Compound, Space group, System, Functional, "r2SCAN E_ads(H₂S, molecular) [eV]"
(110) BaPdSi surface, "P2₁3, no. 198", -, r2SCAN, -0.70
Pd8Bi, I4/mmm, (301) surface, r2SCAN, -0.82
(101̄0) hexagonal Ni₃In surface, -, -, r2SCAN, -0.63
NiPdSi2, Pmc21, (120) surface, r2SCAN, -0.51
(0001) Ni₂TiSi surface, "P6₃/mmc, no. 194", -, r2SCAN, -1.01
(105) LuNiGe₂ surface, "Immm, no. 71", -, r2SCAN, -0.70
(100) Dy₂PdGe surface, "P2₁/m, no. 11", -, r2SCAN, -0.77
(112) Y₂Pt₄AlSi₃ surface, "P4̄m2, no. 115", -, r2SCAN, -0.73
(010) TmNiGa₄ surface, "Cmcm, no. 63", -, r2SCAN, -0.85
(100) Pd₃Bi surface, "Pmma, no. 51", -, r2SCAN, -0.52
Pd2CdIn2, P-3m1, (01-11) surface, r2SCAN, -0.26